Within transition-state theory on rev-vdW-DF2//r2SCAN+rVV10, the reaction NH2(g) + H* → NH3(g) (abstraction by a radical) at a surface N atom on H-covered GaN(000-1) (H on three top atoms in four, 1.05 nm² cell) (remark: r2SCAN+rVV10 missed its lab check on barriers) is found to have a log10 r (r in s⁻¹ per free site), from the gas phase at 1 Torr and 700 °C of 4.7, a log10 r (r in s⁻¹ per free site), from the gas phase at 1 Torr and 900 °C of 4.5, a log10 r (r in s⁻¹ per free site), from the gas phase at 1 Torr and 1100 °C of 4.5, a common logarithm of the rate constant in s⁻¹ for the adsorbed reactant to cross the barrier at 700 °C of 11.2, a common logarithm of the rate constant in s⁻¹ for the adsorbed reactant to cross the barrier at 900 °C of 11.3 and a common logarithm of the rate constant in s⁻¹ for the adsorbed reactant to cross the barrier at 1100 °C of 11.4.

Within r2SCAN, ZnO (P63mc) with Hf on 6.25% of the Zn sites (2.6×10²¹ cm⁻³) (periodic array of neutral dopants, at the undoped r2SCAN lattice, site symmetry 3m, no spin-orbit coupling) (remark: not checked against measurements; another form is close in energy, and other methods may prefer it) is found to have a rigid-band Fermi level above the CBM of the pristine host at the same electron density of 2.400 eV and a g(EF) of the undoped host in the rigid-band model at equal electron concentration of 5.1e+21 per eV per cm³.

Within RPBE//rev-vdW-DF2, the decomposition Al(C₂H₅)I* → AlI* + C₂H₅* on θ-CuAl₂(101) with Al/Cu termination is found to have an activation energy (Ea) relative to the adsorbed reactant state of 0.90 eV.

A Co substitutional on Zn in Ga1 In1 O4 Zn1 in No. 160 (modeled as ordered, defect of charge +1 with 4 unpaired spins, ignoring phonon scattering by free carriers, mean over all directions) was studied in r2SCAN + T-matrix and Boltzmann transport (remark: this method missed its lab check on dopants that give free carriers; the defect's scattering is probably a little low; leaves out scattering by the defect's spin or reorientation; the change in the bonds probably reaches beyond the atoms calculated; the real, disordered material conducts heat much less well), where its lattice thermal conductivity at 300 K for a defect concentration of 1 × 10¹⁷ cm⁻³ equals 24.0 W/(m·K), its κL at 300 K with 1 × 10¹⁸ defects/cm³ equals 24.0 W/(m·K), its phonon contribution to the thermal conductivity at 300 K with 1 × 10¹⁹ defects per cm³ equals 23.8 W/(m·K), its phononic thermal conductivity at 300 K with 1 × 10²⁰ defects per cubic centimeter equals 22.4 W/(m·K) and its lattice thermal conductivity at 300 K for a defect concentration of 1 × 10²¹ cm⁻³ equals 16.8 W/(m·K).

Within TASK on r2SCAN geometries, Mo-doped rutile GeO₂ (P42/mnm) with 2.08% of the Ge sites substituted (7.5×10²⁰ cm⁻³) (periodically doped with neutral impurities, r2SCAN cell parameters from before doping, excluding SOC) (remark: not checked against measurements) is found to have a calculated band center of the third-lowest majority-spin impurity band in the gap above the VBM of 2.83 eV, a calculated bottom of the third-lowest majority-spin impurity band in the gap (above the valence band edge) of 2.83 eV, a calculated top of the third-lowest majority-spin impurity band in the gap (above the valence band edge) of 2.83 eV, a band filling of the third-lowest majority-spin defect band in the gap of 0.0 %, a share on Mo of the third-lowest majority-spin impurity band in the gap of 76 % and a share on Mo's neighbors of the third-lowest majority-spin impurity band in the gap of 21 %.

A Zn substitutional on Al in Al1 As1 (ground-state structure at each charge state q) was studied in r2SCAN (remark: not checked against measurements), where its diagonal component of the isotropic elastic dipole tensor, P11 = P22 = P33 (charge state -1, EF at VBM, positive for lattice expansion) equals 0.0 eV.

Within PBEsol, the band of the bend of OH bonded to Si (the highest in wavenumber of 3 such; 2 modes per cell) at the reacting site after the step Ge-O-H* + HfCl4 → Ge-O-HfCl3* + HCl (earlier: GeCl4 binds at O-H and loses Cl as HCl, then H2O replaces the grafted group's Cl with OH, releasing HCl (three times)) on α-cristobalite SiO₂(101) surface with 4.9 single silanol groups per nm² (cell area 1.6 nm²) (remark: such values missed their lab check in r2SCAN+rVV10; the product may have lower forms) is found to have a harmonic vibrational frequency (intensity-weighted average) of 1056 cm-1.

Within r2SCAN with HSE06 band edges, interstitial Pd in O4 Sn1 Zn2 in No. 91 (chemical potentials referenced to the elemental phases) (remark: a lower state may be missing; not checked against measurements) is found to have a ΔHf (EF = E_VBM + Eg/2) of 2.63 eV and a defect charge state q (EF at midgap) of 2 e.

Within HISS, an O vacancy holding one H in amorphous In-Sc oxide (In:Sc = 5:1) (remark: a learned potential made the glass; not checked against measurements; some of its traps are shallow in r2SCAN, and may ionise in a larger cell; leaves out sites that trap nothing; at some sites another trap is over 1 eV lower) is found to have a std. dev. of the charge-state transition level ε(+1/-1) over sites of 0.34 eV and a σ of ε(+1/-1) over sites, after any downhill hop at each charge of 0.13 eV.

Within ωB97X-D3(BJ), gaseous NbF5(SMe2)⁻ (doublet, anion of: (dimethyl sulfide)pentafluoroniobium) is found to have a θ_max(F–Nb–S) of 174 deg.

Within r2SCAN, BAs (F-43m) with Sn on 1.56% of the B sites (5.7×10²⁰ cm⁻³) (periodic array of neutral dopants, at the undoped r2SCAN lattice) (remark: not checked against measurements) is found to have an average linear lattice strain if the cell were allowed to relax of 0.464 %, a linear lattice strain per unit dopant concentration of 8.13 Å3 and a calculated ΔEg from dopant-induced strain only of 0.015 eV.

Within ωB97M-V/SMD//B3LYP-D4, the second intermediate in the aqueous cleavage of the Si-O bond of Si(OH)3-OGe(OH)3 (a cluster model of SiGe's oxide) by H2F3⁻ (3 further explicit waters, etchant at 1 mol/L, associative path; at this point: adduct) is found to have a WBI of the Si–O bond to the leaving group of 0.41, a net atomic charge of the silicon centre from intrinsic atomic orbitals of 1.93 e, a leaving-oxygen IAO charge of -0.82 e and a Wiberg bond order (WBO) of the new silicon–fluorine bond of 0.52.

an O vacancy close to the interface of polar 4H-SiC surfaces with nitrided SiO₂ (in a-SiO₂ at a distance of 2.0 Å from interface 1, where the 4H-SiC (0001) Si face meets nitrided SiO₂, position coordinated to 2 Si) was studied in HSE06 (remark: one site in one model; the carrier is trapped on other atoms nearby; its rebonding leaves an atom further out short of a bond; this method missed its lab check), where its E(+1/0) − EV, with EV of amorphous SiO₂ equals 4.78 eV and its trap level (+1/0) below EC of a-SiO₂ equals 2.70 eV.

Within HSE06, Y on C's site in C in Fd-3m (charge +2, spin 3/2, about C3v symmetry, nucleus: C with 3 C at 1.50 Å and 1 Y at 2.05 Å, 3.13 Å from the atom with the most spin) (remark: the ground state is unsure) is found to have an isotropic HFCC for ¹³C of 2.50 MHz, a ¹³C anisotropic hyperfine parameter b (A∥ = a + 2b) of 3.39 MHz, a spin-up minus spin-down electron count in the atom's Voronoi cell of 0.081 electrons, an integrated s spin density inside the atomic PAW sphere of 0.003 electrons and a p contribution to the site's PAW-sphere spin magnetisation of 0.050 electrons.

the H₃O⁺-promoted hydrolysis of the Si–N bond of the Si3N4 model cluster Si(NH₂)₃-NH₂ in water (2 additional explicit water molecules, 1 M etchant, associative mechanism) was studied in B3LYP-D4/C-PCM (remark: this method missed its lab check; ωB97M-V's Si-N barriers are far below those from measured etch rates), where its rise in G at 25 °C evaluated between the same two points as the ωB97M-V barrier equals 26.6 kJ/mol.

An O atom (bonded to 1 In and 3 Zn; 3.63 Å from the defect) at an O vacancy (charge 0; the missing O was bonded to 2 In and 1 Zn; nearest metals In at 2.0 Å, In at 2.1 Å, Zn at 2.6 Å, Zn at 2.8 Å and Zn at 3.4 Å) in In-Zn-O in the amorphous phase (In:Zn at. ratio 1:3) was studied in r2SCAN (remark: such values missed their lab check; a learned potential made the glass; it may ionize in a larger cell; the sign means little, as η is near 1), where its ¹⁷O quadrupole coupling constant (C_Q) equals 2.64 MHz and its quadrupolar asymmetry parameter ηQ equals 0.97.

Within binary-encounter-Bethe (BEB) theory on G0W0 levels//ωB97X-D3(BJ), gaseous CrCp (name: (cyclopentadienyl)chromium) (remark: not checked against measurements) is found to have a Maxwellian electron-impact ionization rate coefficient at Te = 2 eV of 1.6e-15 m³/s, a Maxwellian electron-impact ionization rate coefficient at Te = 3 eV of 7.9e-15 m³/s, a Maxwellian electron-impact ionization rate coefficient at Te = 5 eV of 3.6e-14 m³/s and a Maxwellian electron-impact ionization rate coefficient at Te = 10 eV of 1.5e-13 m³/s.

Within B3LYP-D4/C-PCM with no outer waters, aqueous-phase [TeO(C₃H₃O₄)₂(OH)₃]− (octahedral, singlet, ligand bound by 2 carboxyl O, protonated at carboxyl O ×2; ligand, in any protonation state: malonate) is found to have a min. Te–O bond length (ligand carboxyl O) of 2.130 Å, a longest bonded Te–O(carboxy) distance of 2.150 Å, a Te–O(oxido) bond length of 1.834 Å, a d_min(Te–OH) of 1.957 Å and a d_max(Te–OH) of 1.978 Å.

Within PBEsol on HSE06 geometries, a complex of a C substitutional on Al and a Ca substitutional on Al in α-Al₂O₃ (charge +1, spin 1/2, about C1 symmetry, nucleus: Al with 6 O at 1.83 to 1.97 Å, 1.83 Å from the atom with the most spin) (remark: a lower, rearranged state exists; the isotropic part lacks core polarization) is found to have an isotropic hyperfine parameter a for ²⁷Al of -19.2 MHz and an axial part b of the aluminum-27 hyperfine interaction (A∥ = A_iso + 2b) of 0.66 MHz.

Within r2SCAN, a complex of a Sc substitutional on Hf and a Si substitutional on Hf in monoclinic HfO₂ in No. 14 (charge -1, atom: Sc with 7 O at 2.03 to 2.28 Å, part of the defect) is found to have a ground-state Bader charge of Sc of 2.11 e.

Within r2SCAN ΔSCF on r2SCAN+rVV10 geometries, a Cl atom (in Cl4Ta; bonded to Ta, and to Ga of the surface; Cl-Ta 2.71 Å, Cl-surface Ga 2.26 Å) of reacted TaCl5 (split into Cl4Ta (on Ga and O) and Cl (on Ga)) on clean β-Ga₂O₃(010) surface (at a coverage of 0.73/nm²) (remark: not checked against measurements; the surface is metastable, as it has a lower form; other products may be lower) is found to have a Cl 2p3/2 core-electron binding-energy shift relative to molecular TaCl₅ in the gas phase, Cl bound to Ta, mean over 5 atoms of -1.05 eV, a Cl 2p3/2 initial-state CLS relative to the Cl bonded to Ta in the free TaCl₅ molecule, mean of 5 such atoms of -0.12 eV and a ΔEFS(Cl 2p3/2) relative to the mean over 5 Cl atoms bonded to Ta in gaseous TaCl₅ of -0.93 eV.

An In atom (bonded to 5 O; 3.83 Å from the defect) at an O vacancy (charge +2; the missing O was bonded to 4 Zn; nearest metals Zn at 1.9 Å, Zn at 2.2 Å, Zn at 2.5 Å, Zn at 2.5 Å and Zn at 3.3 Å) in amorphous In-Zn oxide (In:Zn = 1:5) was studied in HSE06 on r2SCAN geometries (remark: such values missed their lab check, which had only other elements; a learned potential made the glass), where its C_Q (e²qQ/h) of ¹¹⁵In equals 378 MHz.

Within ωB97M-V/SMD//B3LYP-D4, the aqueous-phase oxidation of GeH₂(SiH₃)-SiH₃ (a model cluster for SiGe) with H₂O₂ at the Ge-Si bond (with 6 extra water molecules treated explicitly, 1 mol L⁻¹ etchant, oxidation via a multistep mechanism) (remark: this method missed its lab check) is found to have an Eel(reactant complex) − Eel(separated reactants) of -22.6 kJ/mol, an electronic energy of TS1 (Si–O bond formation) relative to the isolated reactants of 40.7 kJ/mol, an electronic energy of the first intermediate relative to the separated reactants (with the bond whole) of 33.4 kJ/mol, a ΔE_elec of the Ge–Si bond-breaking transition state TS2 vs. separated reactants of 69.4 kJ/mol, an electronic energy of the second intermediate relative to the separated reactants (with the bond broken and nothing in its place) of 47.7 kJ/mol and an electronic energy of the third transition state relative to the separated reactants (Ge-O forms, O-O breaks and H transfer) of 73.4 kJ/mol.

Within PBEsol on r2SCAN geometries, an additional germanium atom in the amorphous W₅₀Si₂₀N₃₀ matrix (largest-void insertion with ionic relaxation, mean of the per-site values) (remark: the same calculation in r2SCAN missed its lab check; a learned potential made the glass; the glass settled further at some sites; some hops end in hardly any well; a lower path may be missing; other atoms move most in some hops; single hops understate the barrier to diffusion) is found to have an energy barrier of the most facile single hop of 2.03 eV and an insertion energy at the transition state of the easiest hop, with respect to bulk Ge of 2.21 eV.

Within RPBE//rev-vdW-DF2, CHCCHCC adsorbed on (110)-oriented, Al/Co-terminated CoAl after prior adsorption of 6.6 O atoms per nm² (surface cell area 0.91 nm²) (remark: the same calculation in rev-vdW-DF2 missed its lab check on clean surfaces; the layer rearranges into a higher form than its reference, and a lower one may exist) is found to have an energy of formation from CH₄(g) and H₂(g) of 8.65 eV and an E_ads − E_ads(clean surface), positive if weaker of 1.07 eV.

Within r2SCAN ΔSCF on r2SCAN+rVV10 geometries, a surface Ir atom (bonded to 9 Ir, and to Cl and Mo of the adsorbate; 0.1 Å above the adsorbate-free surface's top heavy atom) beside the adsorbed product of the step MoCl5 → MoCl4* + Cl* on bare Ir(111) (coverage 0.98 per nm²) (remark: its lab check passed, but had no case like this; the product may have lower forms) is found to have a binding energy of the Ir 4f7/2 photoemission line (zero at the Fermi level, calibrated using one measured line) of 60.49 eV, an Ir 4f7/2 binding energy shift relative to the substrate peak of -0.32 eV, an Ir 4f7/2 core-level shift excluding final-state screening, relative to the same line of the substrate of -0.35 eV and a final-state contribution to the Ir 4f7/2 core-level shift relative to the substrate peak of 0.03 eV.

Within r2SCAN-D4/SMD//B3LYP-D4, the aqueous-phase oxidation of InCl₂(H₂O)-SbH₂ (a model cluster for InSb) with H₂O₂ at the In-Sb bond (with 3 extra water molecules treated explicitly, 1 mol L⁻¹ etchant, oxidation via a multistep mechanism) (remark: this method missed its lab check; the change with temperature is unreliable; the metal has fewer neighbors than in many solids, so may react far more easily than its film; the metal may hold too few waters; ωB97M-V's barriers on metals are below measured ones) is found to have a log10 of the Eyring rate constant per bond (s⁻¹) at 80 °C and 1 M etchant of 0.6.

Interstitial Al at the perfect screw dislocation in Si in Fd-3m (Burgers vector 1/2⟨110⟩, line along ⟨110⟩, core structure: glide set, reconstructed with a double period, one defect per 15.4 Å of line) was studied in HSE06 on r2SCAN geometries (remark: not checked against measurements), where its most stable charge state at the dislocation core with the Fermi level at mid-gap equals 0.00 e, its thermodynamically stable defect charge state in bulk, midgap Fermi level equals 1 e, its Fermi level above the bulk VBM at which the defect at the core changes between charge states +1 and 0 equals 0.45 eV, its Fermi level above the bulk VBM at which the defect at the core changes between charge states 0 and -1 equals 0.70 eV and its charge transition level ε(+2/+1) in the bulk, relative to the VBM equals 0.22 eV.

Within r2SCAN on r2SCAN+rVV10 geometries, reacted COS (split into CO (on Co) and S (on Co)) on bare Co(0001) surface (at a coverage of 1.19/nm²) (remark: other products may be lower) is found to have an electron work function (EWF) with adsorbate of 5.51 eV.

The band of the bend of OH bonded to three Mo (the lower in wavenumber of 2 such; one mode per cell) at the reacting site before the step OH* → O* + H* (earlier: OH is adsorbed alone) on pristine Mo(110) (cell area 1.1 nm²) was studied in PBEsol (remark: such values missed their lab check in r2SCAN+rVV10), where its harmonic frequency ω equals 546 cm-1.

The O atom (of those within 4 Å) whose 1s level changes most at an O vacancy (charge +2) in In-Ga-Zn oxide (amorphous, 3:1:2 metal atomic ratio) was studied in r2SCAN ΔSCF (remark: not checked against measurements; a learned potential made the glass; without the cell's charged background, about 0.2 eV higher per unit of positive charge; some sites aren't minima in HSE06; some sites include a lasting rearrangement of the glass), where its mean O 1s core-level binding-energy shift over 29 sites (relative to the O mean in the defect-free film) equals 0.42 eV, its Eb(O 1s, lowest of 29 sites) − Eb(O 1s, defect-free film mean) equals -0.47 eV, its O 1s core-level binding energy shift relative to the O average in the defect-free film (maximum over 29 sites) equals 1.21 eV, its mean O 1s core-level binding-energy shift over the 6 sites bonded to 2 In, 1 Ga and 1 Zn (relative to the O mean in the defect-free film) equals 0.56 eV and its mean O 1s binding-energy shift of the 5 sites coordinated by 2 In and 2 Zn, referenced to the mean for O in the defect-free film equals 0.49 eV.

Interstitial Ag in Nb1 Si2 in No. 180 was studied in r2SCAN, where its partial charge on silver from Bader analysis equals -1.56 e, its μ(Ag) equals 0 Bohr magnetons, its trace of the relaxation volume tensor equals 25.6 Å3, its minimum Ag-Si distance equals 2.26 Å and its minimum Ag-Nb distance equals 2.74 Å.